r2SCAN+SOC run on Ge4Mo3Si2 (C2/m), In-on-Ge substitution (next to 3 Ge, 5 Mo and 2 Si), 1-in-12 replacement finished: average DOS within approximately ±0.4 eV of the Fermi level = 0.237 states/eV per atom
r2SCAN run on Zr5C3N2 (R-3m), neutral H interstitial, 40-atom cell finished: average DOS within approximately ±0.4 eV of the Fermi level = 0.225 states/eV per atom